Simulation summary

Crystal & Space group & Case & Theory & Remark & Result \\
\hline
Sr$_{2}$IrTaO$_{6}$ (strontium iridium tantalum oxide) & No. 12 & electron carriers & r2SCAN + spin-orbit coupling & - & maximum S²σ/τ at 300 K 24 ×10¹⁰ W/(m K² s); maximum S²σ/τ at 600 K 50 ×10¹⁰ W/(m K² s); maximum S²σ/τ at 900 K 76 ×10¹⁰ W/(m K² s) \\
TmBi2O4Br & P4/mmm & at 600 K & DFT-r2SCAN & - & frequency below which phonons contribute 50% of κ$_{L}$ in 100 nm grains 62 cm-1; frequency below which phonons contribute 90% of κ$_{L}$ in 100 nm grains 335 cm-1 \\
Lu2CdSe4 & Fd-3m & - & r2SCAN and r2SCAN+rVV10 & - & frequency of the highest polar LO mode 223 cm-1 \\
KTaB2O6 & Pmn21 & - & DFT-r2SCAN & - & d$_{NN}$(B–O) 1.35 Å; d$_{NN}$(Ta–O) 1.84 Å; d$_{NN}$(K–O) 2.84 Å \\
zircon-type LuPO4 & I41/amd & - & DFT-r2SCAN & - & frequency of the highest polar LO mode 1192 cm-1 \\
Bi3AsTe3 & P21/m & holes & HSE06 + spin-orbit coupling & - & maximum S²σ/τ at 300 K 8.3 ×10¹⁰ W/(m K² s); maximum S²σ/τ at 600 K 21 ×10¹⁰ W/(m K² s); maximum S²σ/τ at 900 K 20 ×10¹⁰ W/(m K² s) \\
LaScGe2O7 & C2 & holes & r2SCAN + spin-orbit coupling & - & maximum S²σ/τ at 300 K 15 ×10¹⁰ W/(m K² s); maximum S²σ/τ at 600 K 21 ×10¹⁰ W/(m K² s); maximum S²σ/τ at 900 K 21 ×10¹⁰ W/(m K² s) \\
Y2CuZnAs2O2 & P-4m2 & at 600 K & DFT-r2SCAN & metallic, and in good metals electrons carry most of the heat; the lattice part leaves out scattering by electrons, so may be too high & intragranular κ$_{lat}$ along the a axis (grain size 100 nm) 2.6 W/m·K; lattice thermal conductivity κ$_{L}$ of an individual 100 nm crystallite along the b axis 2.6 W/m·K; intragranular κ$_{lat}$ along the c axis (grain size 100 nm) 0.47 W/m·K \\